Relaxed structures from a DFT study of interstitial F at the coincidence interface of tetragonal MoSi2(110) with N-terminated TiN(111)

They can include metastable forms and reference structures, such as a clean host or a free molecule. Learned potentials proposed many of the starting structures, and made any amorphous part.

A slab (FMo26N36Si52Ti27), relaxed in r2SCAN with the first 30 atoms held:
142
Lattice="9.0347 0 0 4.4959 7.8367 0 0 0 35.65" pbc="T T F"
Ti 1.481 0.875 12.351
Ti 4.508 0.895 12.445
Ti 7.517 0.874 12.396
Ti 2.994 3.488 12.399
Ti 5.972 3.499 12.375
Ti 9.009 3.476 12.351
Ti 4.486 6.066 12.375
Ti 10.533 6.091 12.445
Ti 7.482 6.087 12.453
N 2.892 0.066 13.424
N 4.514 2.606 13.414
N 9.011 5.101 13.424
N 6.029 5.245 13.409
N 12.02 5.245 13.414
N 6.098 0.053 13.511
N 10.524 2.616 13.512
N 0.005 0.003 13.567
N 7.52 2.629 13.567
Mo 9.047 1.76 15.047
Si 2.433 0.372 15.161
Si 6.674 0.386 15.235
Si 2.192 3.023 15.203
Si 6.799 3.035 15.232
Si 9.047 4.551 15.161
Si 4.495 7.013 15.232
Mo 4.515 1.828 15.449
Mo 11.346 5.633 15.449
Mo 6.718 5.645 15.455
Si 4.536 4.381 15.595
Si 8.975 6.952 15.67
N 2.998 0.001 6.501
N 6.01 0.002 6.505
N 9.02 0.001 6.502
N 4.497 2.613 6.504
N 7.507 2.613 6.502
N 10.519 2.613 6.5
N 5.995 5.226 6.502
N 9.007 5.226 6.501
N 12.018 5.227 6.504
Ti 2.991 1.741 7.241
Ti 6 1.741 7.247
Ti 9.014 1.741 7.234
Ti 4.49 4.354 7.247
Ti 7.501 4.354 7.242
Ti 10.512 4.355 7.241
Ti 5.989 6.966 7.242
Ti 9 6.966 7.247
Ti 12.01 6.965 7.247
N 1.497 0.873 8.787
N 4.506 0.868 8.789
N 7.514 0.873 8.792
N 2.989 3.485 8.783
N 6.004 3.486 8.78
N 9.016 3.49 8.787
N 4.491 6.099 8.78
N 7.51 6.104 8.783
N 10.509 6.103 8.789
Ti 3.012 0.008 9.9
Ti 6.017 0.006 9.92
Ti 9.022 0 9.893
Ti 4.508 2.617 9.909
Ti 7.507 2.615 9.893
Ti 10.533 2.622 9.878
Ti 6.01 5.234 9.899
Ti 9.019 5.235 9.9
Ti 12.027 5.234 9.91
N 2.994 1.747 11.124
N 6.013 1.745 11.139
N 9.014 1.741 11.129
N 7.511 4.358 11.121
N 10.519 4.354 11.124
N 5.997 6.973 11.121
N 12.019 6.974 11.139
N 4.494 4.357 11.151
N 9.01 6.972 11.155
Si 10.125 2.385 17.499
Si 3.378 1.128 17.613
Si 7.934 1.116 17.556
Si 5.642 2.396 17.614
Mo 7.901 3.698 17.591
Si 10.174 4.994 17.613
Si 12.4 6.327 17.614
Mo 5.618 7.638 17.591
Mo 3.366 3.703 17.669
Si 5.654 5.028 17.669
Si 7.862 6.307 17.709
Mo 10.165 7.64 17.662
Si 2.241 0.444 19.868
Si 6.775 0.444 19.889
Mo 4.518 1.745 19.894
Mo 9.034 1.752 19.868
Si 2.258 3.061 19.88
Si 6.79 3.064 19.855
Si 4.484 4.35 19.891
Si 9.014 4.348 19.867
Mo 6.76 5.668 19.894
Mo 11.276 5.675 19.893
Si 4.516 6.99 19.855
Si 9.038 6.987 19.898
Si 3.401 1.108 22.14
Si 7.918 1.106 22.122
Si 5.633 2.403 22.134
Si 10.151 2.399 22.138
Mo 7.896 3.712 22.135
Si 10.168 5.023 22.14
Si 12.402 6.315 22.134
Mo 5.629 7.627 22.135
Mo 3.382 3.712 22.155
Si 5.641 5.02 22.174
Si 7.874 6.313 22.156
Mo 10.147 7.629 22.157
Si 2.24 0.425 24.374
Si 6.779 0.446 24.417
Mo 4.511 1.769 24.415
Mo 9.033 1.751 24.367
Si 6.772 3.059 24.4
Si 8.998 4.356 24.374
Mo 6.752 5.663 24.42
Mo 11.294 5.657 24.415
Si 4.503 6.976 24.401
Si 9.033 6.984 24.414
Si 2.285 3.076 24.458
Si 4.5 4.359 24.479
Si 3.435 0.971 26.529
Si 10.068 5.12 26.529
Si 10.077 2.355 26.552
Mo 7.917 3.725 26.601
Mo 5.651 7.637 26.6
Mo 10.182 7.649 26.602
Si 7.917 1.104 26.674
Si 5.651 2.454 26.689
Mo 3.326 3.678 26.746
Si 12.456 6.304 26.69
Si 5.659 5.029 26.827
Si 7.898 6.327 26.791
Si 4.541 1.322 28.593
Mo 2.116 1.519 28.584
Mo 9.886 3.703 28.584
Si 10.92 5.905 28.593
Si 7.754 4.944 28.862
Si 6.625 6.889 28.863
F 10.033 2.33 30.149
